First-principles data

Compound; Space group; Case; Functional; Remark; Result; measured
Ir2NbTiSiGe; P3m1; (1,1) superlattice; RPA@r2SCAN; doubtful: the cells may differ in a second way, such as a distortion that only some of them made, so their differences needn't come from the stated change; ΔH_f -0.7 eV atom⁻¹; -
SnO; Pbcm; -; evGW0@PBEsol; -; calculated E_gap 2.4 eV; SnO (P4/nmm): band gap = 0.7 eV (indirect, approximate)
Y2TaNbO8; P2/c; 2 + 2 superlattice; PBEsol; doubtful: the cell's symmetry or starting geometry may have kept it from a lower structure; ΔH_f -3.3 eV atom⁻¹; -
GaAlMgSe4; P222; (3,3) superlattice; HSEsol; -; calculated E_gap 2.5 eV; -
ε-Fe3N; -; -; mBEEF; -; net spin moment 1.7 Bohr magnetons per atom; saturation moment per atom = 1.49 μB (ε, 298 K)
InTlTi6N2; P4/mmm; (1,1) superlattice; PET-OMat-S (machine-learned potential); -; bulk elastic modulus 140 GPa; -
PbSn2GaIr4; P-6m2; (2,2) superlattice; vdW-DF-cx; -; electronic density of states near the Fermi level (within about 0.4 eV) 0.488 states/eV per atom; -
Ba2H2O2BrCl; P3m1; 2 + 2 superlattice; optPBE-vdW; -; mean atomic volume 23 Å^3/atom; -
AlB2; P6/mmm; -; LDA (VWN); -; electronic density of states near the Fermi level (within about 0.4 eV) 0.125 states/eV per atom; -
LaCuAu2; Cmcm; -; vdW-DF3-opt2; -; electronic density of states near the Fermi level (within about 0.4 eV) 0.466 states/eV per atom; -
LaAg2Al2; I4/mmm; -; PET-OMat-S (machine-learned potential); -; mean atomic volume 22 Å^3/atom; -
Ru3V2Ge2; R3m; -; PET-OMat-S (machine-learned potential); -; "isotropic shear modulus μ (Hill approximation) 85.61 GPa; VRH-averaged elastic modulus E 225.9 GPa; elastic constant C11 335.8 GPa; elastic constant C12 155.3 GPa; elastic constant C13 143.4 GPa; elastic constant C33 320.5 GPa"; -
GaIn3Se2S2; Pm; -; MS0; -; average electron effective mass 0.25 mₑ; -
MgCd3S4; R3m; -; PET-MAD-S 1.6 (machine-learned potential); -; mean atomic volume 25 Å^3/atom; -
Ag2AlFeCl6I2; P1; 2 + 2 superlattice; HSE06; -; calculated E_gap 2.5 eV; -
TiTaCu; P4/nmm; -; SevenNet-l3i5 (machine-learned potential); -; bulk elastic modulus 168 GPa; -
zeta-phase Ta4C3; -; -; PET-OMat-S (machine-learned potential); -; mean atomic volume 12 Å^3/atom; -
WS2; R-3m; -; LDA; -; electronic density of states near the Fermi level (within about 0.4 eV) 0.411 states/eV per atom; -
AlInSe2; P4/mmm; 1 + 1 superlattice; PBEsol; -; electronic density of states near the Fermi level (within about 0.4 eV) 0.439 states/eV per atom; -
WIr2Ga; P4/mmm; -; RPA@r2SCAN; -; ΔH_f -0.4 eV atom⁻¹; -
Pt2Ni3Co3; Pmmn; (2,2) superlattice; PBEsol; -; ΔH_f -0.1 eV atom⁻¹; -
NiMnZr8; C2/m; (2,2) superlattice; PBEsol; -; mean atomic volume 20 Å^3/atom; -
Ga3Al3Pd4; P2/m; (1,1) superlattice; HSE06; -; electronic density of states near the Fermi level (within about 0.4 eV) 0.201 states/eV per atom; -
cubic perovskite NbNaO3; -; -; HSE06; -; ΔH_f -2.6 eV atom⁻¹; NbNaO3 (Pbcm): formation enthalpy = -1315.9 kJ/mol, or -2.7277 eV/atom (298 K)
AlB2-type YB2; P6/mmm; -; HSE06; -; calculated E_gap 0.0 eV; band gap = 0 eV (metallic, no gap)
FeMoV3Ti3; R3; (1,1) superlattice; PBEsol; -; calculated E_gap 0.0 eV; -
FeLaGe3; I4mm; -; r2SCAN; doubtful: it includes the strain energy of another functional's geometry; ΔH_f -0.4 eV atom⁻¹; -
InAlPt; P4/nmm; (1,1) superlattice; MS-B86bl; -; ΔH_f -0.7 eV atom⁻¹; -
BiGd4SbO4; Pmmn; (2,2) superlattice; PBEsol; -; "electronic density of states near the Fermi level (within about 0.4 eV) 0.142 states/eV per atom; spin polarisation near the Fermi level -10.76 %; highest spin magnetic moment among all atomic sites 6.827 Bohr magnetons"; -
ZnMg3Se4; P-43m; -; r2SCAN; -; mean atomic volume 25 Å^3/atom; -
InAlRh2; Fm-3m; (1,1) superlattice; r2SCAN+rVV10; -; calculated E_gap 0.0 eV; -
Mo2Nb2C3; R3m; (4,4) superlattice; SOGGA; -; electronic density of states near the Fermi level (within about 0.4 eV) 0.417 states/eV per atom; -